SrCa$_{3}$La$_{2}$Sb$_{2}$O$_{12}$ [P1] | DFT-r2SCAN | energy separation between the two highest valence bands 0.00 eV
Cs$_{2}$TlIrF$_{6}$ [Fm$\bar{3}$m] | DFT-r2SCAN | energy separation between the two highest valence bands 0.00 eV
CaSe$_{2}$ [Pa$\bar{3}$] | r²SCAN+rVV10 | energy separation between the two highest valence bands 0.00 eV
PbPaF$_{7}$ [P2$_{1}$/m] | DFT-r2SCAN | energy separation between the two highest valence bands 0.58 eV
cadmium diarsenide (CdAs$_{2}$) [P4$_{1}$2$_{1}$2] | r²SCAN+rVV10 | energy separation between the two highest valence bands 0.00 eV
C$_{5}$H$_{13}$NO [P2$_{1}$2$_{1}$2$_{1}$] | r²SCAN+rVV10 | energy separation between the two highest valence bands 0.00 eV
C$_{15}$H$_{14}$O$_{6}$ [P2$_{1}$] | r²SCAN+rVV10 | energy separation between the two highest valence bands 0.00 eV
C$_{44}$H$_{32}$ [P$\bar{1}$] | r²SCAN+rVV10 | energy separation between the two highest valence bands 0.54 eV
monoclinic C16H10AuN6NaS6 [P2_1/c] | r²SCAN+rVV10 | energy separation between the two highest valence bands 0.00 eV
ZnAs2 [P43212] | DFT-r2SCAN | energy separation between the two highest valence bands 0.00 eV
YCuMgTe$_{3}$ [P2$_{1}$/m] | r²SCAN+rVV10 | energy separation between the two highest valence bands 0.37 eV
Sr$_{3}$AcRhO$_{6}$ [R$\bar{3}$c] | DFT-r2SCAN | energy separation between the two highest valence bands 0.03 eV
Na2Zn3(SeO3)4 [C2/c] | DFT-r2SCAN | energy separation between the two highest valence bands 0.00 eV
K$_{2}$TlGa$_{3}$F$_{12}$ [R$\bar{3}$m] | DFT-r2SCAN | energy separation between the two highest valence bands 1.85 eV
Rb$_{2}$CdBr$_{2}$Cl$_{2}$ [I4/mmm] | r²SCAN+rVV10 | energy separation between the two highest valence bands 0.02 eV
rhombohedral KZn(BH4)3 [R3, rhombohedral] | DFT-r2SCAN | energy separation between the two highest valence bands 0.00 eV